Computed values

A Ta_Si^× center (next to 3 Mo, 5 Si and 2 Ta) in tantalum tungsten molybdenum silicide TaWMoSi6 (No. 8) (27-atom supercell) was studied in GGA-PBEsol, where its DOS near E_F (about ±0.4 eV) equals 0.226 states/eV per atom. the hafnium molybdenum nitride HfMoN2 (No. 187) was studied in GGA-PBE, where its DOS near E_F (about ±0.4 eV) equals 0.566 states/eV per atom. L10 PdPt was studied in GGA-PBE, where its DOS near E_F (about ±0.4 eV) equals 1.582 states/eV per atom, its mixing energy relative to Pd and Pt in the Fm-3m structure equals -24.91 meV per atom, its unscreened plasma energy averaged over polarisation directions equals 7.392 eV, its intraband plasma energy for polarisation parallel to the basal plane equals 7.533 eV, its Drude plasma energy ħω_p along the c axis equals 7.102 eV and its ρ_0λ averaged over transport directions equals 4.288 10⁻¹⁶ Ω m². Within DFT-LDA, HfZrSe2Te2 (P3m1) is found to have a DOS near E_F (about ±0.4 eV) of 0.226 states/eV per atom. A Vac_Ti^× center in 1T-TiS2 (No. 164) (+3% biaxial strain in the (0001) plane, 27-atom supercell) was studied in GFN1-xTB (tight binding) (remark: doubtful: it relaxed to a cell whose proportions differ from the given one's by over 8%), where its DOS near E_F (about ±0.4 eV) equals 0.582 states/eV per atom. Al4N3P (No. 38) was studied in GGA-PBEsol, where its DOS near E_F (about ±0.4 eV) equals 0.066 states/eV per atom. Within GGA-PBEsol, the indium gold antimonide InAuSb2 (No. 156) is found to have a DOS near E_F (about ±0.4 eV) of 0.543 states/eV per atom. Ni2AlBi (Pmn21) was studied in optB88-vdW, where its DOS near E_F (about ±0.4 eV) equals 0.594 states/eV per atom. TiPt3SSe7 (Pm) was studied in GGA-PBE, where its DOS near E_F (about ±0.4 eV) equals 0.223 states/eV per atom. An Al_Li center in intermetallic LiAuCu (No. 74) (x_Al = 25%) was studied in PW91, where its DOS near E_F (about ±0.4 eV) equals 0.328 states/eV per atom. A Vac_N^× center (next to 6 Hf) in Hf2TiCN2 (No. 156) (24-atom supercell) was studied in r2SCAN meta-GGA, where its DOS near E_F (about ±0.4 eV) equals 0.310 states/eV per atom. Within GGA-PBEsol, tetragonal WSi2 (No. 139) (ε_biaxial = -0.5%, strain plane (001)) is found to have a DOS near E_F (about ±0.4 eV) of 0.131 states/eV per atom. Within GGA-PBE, Ta2WCo9 (R-3m) is found to have a DOS near E_F (about ±0.4 eV) of 0.948 states/eV per atom. A P_Se center (next to 3 W) in tantalum tungsten selenide TaWSe4 (No. 187) (+0.5% (0001) epitaxial strain, dopant fraction 1/16) was studied in PBE+D3(BJ) (remark: doubtful), where its DOS near E_F (about ±0.4 eV) equals 0.448 states/eV per atom. HfWCN (No. 156) was studied in SCAN, where its DOS near E_F (about ±0.4 eV) equals 0.358 states/eV per atom. A Ga_Lu^× center in lutetium aluminum gallium boride Lu2AlGaB8 (No. 38) (24-atom supercell) was studied in r2SCAN meta-GGA, where its DOS near E_F (about ±0.4 eV) equals 0.149 states/eV per atom. Within revTPSS, a Pd_Au center in intermetallic AuAg3 (No. 194) (1-in-6 replacement) (remark: doubtful) is found to have a DOS near E_F (about ±0.4 eV) of 0.248 states/eV per atom. Within vdW-DF-cx, a Sn_Nb center in SbNbS4 (No. 187) (1-in-4 replacement) is found to have a DOS near E_F (about ±0.4 eV) of 0.534 states/eV per atom. Within PBE+D3(BJ), a Vac_W^× center (site 1 of 2) in tungsten molybdenum rhenium sulfide W2MoReS8 (No. 25) (24-atom supercell) (remark: doubtful) is found to have a DOS near E_F (about ±0.4 eV) of 0.545 states/eV per atom. Within GGA-PBEsol, a H_i^× center in zirconium titanium nitride ZrTi2N3 (No. 139) (30-atom supercell) is found to have a DOS near E_F (about ±0.4 eV) of 0.385 states/eV per atom. Zr3CN (No. 161) was studied in GGA-PBEsol, where its DOS near E_F (about ±0.4 eV) equals 0.620 states/eV per atom. Within GGA-PBEsol, TaVTe4Se4 (P2) is found to have a DOS near E_F (about ±0.4 eV) of 0.349 states/eV per atom, a spin polarization ratio near the Fermi energy of 5.09 % and a maximum local spin moment of 0.426 μ_B. Ni substituting for Mo in C15 ZrMo2 (Fd-3m) (1 in 16) was studied in GGA-PBE, where its DOS near E_F (about ±0.4 eV) equals 0.762 states/eV per atom. PtSSe (P21/m) was studied in revPBE (remark: doubtful: the average over energy may be far from the value at the Fermi level itself, and can even change the other way), where its DOS near E_F (about ±0.4 eV) equals 0.192 states/eV per atom.